{"compound": "breaking of the Si-N bond by HF₂⁻(aq) in SiN_x modeled as the cluster Si(NHSiH₃)₂(NH₂)-NHSiH₃", "system": "associative pathway, 3 additional explicit waters, etchant concentration 1 mol/L", "method": "r2SCAN-D4/SMD//B3LYP-D4", "remark": "this method missed its lab check", "relative Gibbs energy of the pre-reactive complex (25 °C, separated reactants as zero) [kJ/mol]": 10.3, "first transition-state free energy referenced to the reactants at infinite separation (silicon–fluorine bond formation, 25 °C) [kJ/mol]": 26.8, "free energy of intermediate 1 (adduct) at 25 °C with respect to the separated reactants [kJ/mol]": -39.9, "Gibbs free energy change from the isolated reactants to the second transition state (involving 2 H transfers) at 25 °C [kJ/mol]": 28.3, "free energy of intermediate 2 (an adduct) with respect to the isolated reactants at 25 °C [kJ/mol]": 30.2, "G(INT3, adduct) − G(separated reactants) at 25 °C [kJ/mol]": 3.2}
{"compound": "aqueous-phase Si–N bond breaking by H₃PO₄ in silicon nitride modeled by the Si(OH)₃-NH₂ cluster", "system": "associative pathway, 3 additional explicit waters, etchant concentration 1 mol/L", "method": "ωB97M-V/SMD//B3LYP-D4", "remark": "this method missed its lab check", "relative Gibbs energy of the pre-reactive complex (25 °C, separated reactants as zero) [kJ/mol]": -2.0, "first transition-state free energy referenced to the reactants at infinite separation (silicon–oxygen bond formation, 25 °C) [kJ/mol]": 2.6, "free energy of the adduct intermediate relative to the isolated reactants at 25 °C [kJ/mol]": -33.7, "ΔG_TS2 relative to the free reactants (Si-N breaking, T = 25 °C) [kJ/mol]": -7.3, "relative free energy of the product complex (PC) at 25 °C, with the sum of the isolated reactants set to zero [kJ/mol]": -67.5}
{"compound": "water-induced splitting of the Si–N linkage of Si(OH)₃-NH₂ (a molecular model of silicon nitride) in aqueous media", "system": "associative reaction in pure water with 3 more waters included explicitly", "method": "ωB97M-V/C-PCM//B3LYP-D4", "remark": "this method missed its lab check", "relative Gibbs energy of the pre-reactive complex (25 °C, separated reactants as zero) [kJ/mol]": 8.8, "free energy of TS1 with respect to the isolated reactants at 25 °C (Si–O formation with 2 H transfers) [kJ/mol]": 53.3, "free energy of the adduct intermediate relative to the isolated reactants at 25 °C [kJ/mol]": -4.4, "ΔG_TS2 relative to the free reactants (Si-N breaking, T = 25 °C) [kJ/mol]": 4.2, "relative free energy of the product complex (PC) at 25 °C, with the sum of the isolated reactants set to zero [kJ/mol]": -43.3}
{"compound": "Ta–N bond breaking by OH⁻(aq) in the TaO(OH)₂-NHTaO(OH)₂ cluster model of an oxidized Ta nitride surface", "system": "3 extra explicit H2O, [etchant] = 1 M, hydrolysis pathway", "method": "LC-ωPBE-D3(BJ)/SMD//B3LYP-D4", "remark": "this method missed its lab check; includes the metal's uptake of water; the metal may hold too few waters; forms with a further bridge, which can be much lower, were left out", "relative Gibbs energy of the pre-reactive complex (25 °C, separated reactants as zero) [kJ/mol]": -155.8, "relative Gibbs free energy of the Ta–N cleavage TS at 25 °C (separated reactants = 0) [kJ/mol]": -120.1, "relative free energy of the product complex (PC) at 25 °C, with the sum of the isolated reactants set to zero [kJ/mol]": -151.6}
{"compound": "the aqueous cleavage of the Si-N bond of Si(NHSiH3)3-NH2 (a cluster model of silicon nitride) by HF", "system": "3 further explicit waters, etchant at 1 mol/L, associative path", "method": "PBE0-D3(BJ)/SMD//B3LYP-D4", "remark": "this method missed its lab check", "relative Gibbs energy of the pre-reactive complex (25 °C, separated reactants as zero) [kJ/mol]": -2.7, "first transition-state free energy referenced to the reactants at infinite separation (silicon–fluorine bond formation, 25 °C) [kJ/mol]": 22.8, "free energy of the adduct intermediate relative to the isolated reactants at 25 °C [kJ/mol]": -36.7, "ΔG_TS2 relative to the free reactants (Si-N breaking, T = 25 °C) [kJ/mol]": -12.5, "relative free energy of the product complex (PC) at 25 °C, with the sum of the isolated reactants set to zero [kJ/mol]": -42.7}
{"compound": "the aqueous cleavage of the Si-N bond of Si(CH3)2(NH2)-NHSiH3 (a cluster model of SiCN) by HF", "system": "3 further explicit waters, etchant at 1 mol/L, associative path", "method": "ωB97M-V/C-PCM//B3LYP-D4", "remark": "this method missed its lab check", "relative Gibbs energy of the pre-reactive complex (25 °C, separated reactants as zero) [kJ/mol]": 0.8, "first transition-state free energy referenced to the reactants at infinite separation (silicon–fluorine bond formation, 25 °C) [kJ/mol]": 26.5, "free energy of intermediate 1 (adduct) at 25 °C with respect to the separated reactants [kJ/mol]": -18.9, "free energy of intermediate 2 (an adduct) with respect to the isolated reactants at 25 °C [kJ/mol]": 44.7, "relative Gibbs energy of TS3 (Si-N scission and H transfer, 25 °C, separated reactants = 0) [kJ/mol]": 37.6, "relative free energy of the product complex (PC) at 25 °C, with the sum of the isolated reactants set to zero [kJ/mol]": -53.2}
{"compound": "the aqueous cleavage of the Ga-O bond of Ga(OH)2(H2O)-OSi(OH)3 (a cluster model of a silicate of Ga) by water", "system": "3 further explicit waters, in pure water, hydrolysis", "method": "ωB97M-V/SMD//B3LYP-D4", "remark": "this method missed its lab check; includes the metal's uptake of water; the metal may hold too few waters; forms with a further bridge, which can be much lower, were left out", "relative Gibbs energy of the pre-reactive complex (25 °C, separated reactants as zero) [kJ/mol]": -16.1, "relative free energy of the product complex (PC) at 25 °C, with the sum of the isolated reactants set to zero [kJ/mol]": 4.2}
{"compound": "the aqueous cleavage of the Si-Si bond of SiH(OSiH3)(SiH3)-SiH3 (a cluster model of silicon's native oxide) by F⁻", "system": "3 further explicit waters, etchant at 1 mol/L, associative path", "method": "DLPNO-CCSD(T)/CBS//B3LYP-D4 plus ωB97M-V/SMD solvation", "remark": "this method missed its lab check", "relative Gibbs energy of the pre-reactive complex (25 °C, separated reactants as zero) [kJ/mol]": 24.9, "free energy of intermediate 1 (adduct) at 25 °C with respect to the separated reactants [kJ/mol]": 36.1, "free energy of intermediate 2, with the bond cleaved and a new group on the centre, relative to the isolated reactants at 25 °C [kJ/mol]": 67.3, "Gibbs free energy of intermediate 3 (bond cleaved, new group on the central atom) relative to the separated reactants at 25 °C [kJ/mol]": 78.4, "Gibbs free energy of the fourth transition state (H transfer) relative to the separated reactants at 25 °C [kJ/mol]": 80.2, "relative free energy of the product complex (PC) at 25 °C, with the sum of the isolated reactants set to zero [kJ/mol]": -59.2}
{"compound": "cleavage of the Si–Si bond in the Si cluster model SiH(SiH₃)F-SiH₃ by aqueous OH⁻", "system": "associative pathway, 3 additional explicit waters, etchant concentration 1 mol/L", "method": "ωB97M-V/C-PCM//B3LYP-D4", "remark": "this method missed its lab check", "relative Gibbs energy of the pre-reactive complex (25 °C, separated reactants as zero) [kJ/mol]": 36.3, "free energy of intermediate 1 (adduct) at 25 °C with respect to the separated reactants [kJ/mol]": -23.6, "G_rel of the second TS (Si–Si bond rupture, 25 °C, zero at the isolated reactants) [kJ/mol]": -1.7, "free energy of intermediate 2, with the bond cleaved and a new group on the centre, relative to the isolated reactants at 25 °C [kJ/mol]": -9.7, "relative free energy of the product complex (PC) at 25 °C, with the sum of the isolated reactants set to zero [kJ/mol]": -119.1}
{"compound": "wet-etch step in which HF in water breaks the Sn-O bond of the SnO₂ cluster model Sn(OH)₃-OSn(OH)₃", "system": "1 further explicit water, etchant at 1 mol/L, a path on which the metal first binds the new group", "method": "ωB97M-V/C-PCM//B3LYP-D4", "remark": "this method missed its lab check; includes the metal's uptake of water; the metal may hold too few waters; forms with a further bridge, which can be much lower, were left out", "relative Gibbs energy of the pre-reactive complex (25 °C, separated reactants as zero) [kJ/mol]": -7.2, "ΔG at 25 °C from the separated reactants to the first transition state (Sn–F bond formation with hydrogen transfer) [kJ/mol]": -4.9, "Gibbs energy with respect to the infinitely separated reactants of the intermediate with the bond intact and a new group other than water coordinated to the metal at 25 °C [kJ/mol]": -69.9, "ΔG_TS2 relative to the free reactants (Sn-O breaking, T = 25 °C) [kJ/mol]": -5.2, "relative free energy of the product complex (PC) at 25 °C, with the sum of the isolated reactants set to zero [kJ/mol]": -0.8}
{"compound": "aqueous-phase Si–N bond breaking by HF in silicon nitride modeled by the Si(NH₂)₂F-NHSiH₃ cluster", "system": "1 further explicit water, etchant at 1 mol/L, associative path", "method": "PBE0-D3(BJ)/SMD//B3LYP-D4", "remark": "this method missed its lab check", "relative Gibbs energy of the pre-reactive complex (25 °C, separated reactants as zero) [kJ/mol]": 12.9, "first transition-state free energy referenced to the reactants at infinite separation (silicon–fluorine bond formation, 25 °C) [kJ/mol]": 32.0, "free energy of intermediate 1 (adduct) at 25 °C with respect to the separated reactants [kJ/mol]": -52.8, "Gibbs free energy change from the isolated reactants to the second transition state (involving 2 H transfers) at 25 °C [kJ/mol]": 21.7, "free energy of intermediate 2 (an adduct) with respect to the isolated reactants at 25 °C [kJ/mol]": -16.0, "Gibbs energy ΔG of the Si–N bond-breaking transition state TS3 at 25 °C referenced to infinitely separated reactants [kJ/mol]": -13.8}
{"compound": "aqueous-phase oxidation of GeH₂(SiH₃)-SiH₃ (a model cluster for SiGe) with HOCl at the Ge-Si bond", "system": "3 additional explicit water molecules, 1 M etchant, single-step oxidation", "method": "PBE0-D3(BJ)/SMD//B3LYP-D4", "remark": "this method missed its lab check", "relative Gibbs energy of the pre-reactive complex (25 °C, separated reactants as zero) [kJ/mol]": 30.1, "Gibbs energy of the transition state relative to the separated reactants (Ge-O forms, Si-O forms, Ge-Si breaks, O-Cl breaks and H transfer, 25 °C) [kJ/mol]": 86.5, "relative free energy of the product complex (PC) at 25 °C, with the sum of the isolated reactants set to zero [kJ/mol]": -324.0}